Calculated properties

the gas-phase reaction SbH2(iBu) → SbH2 + iBu; r2SCAN-D4//PBE0-D3(BJ); ΔH_diss(298 K) of the bond: 205.1 kJ/mol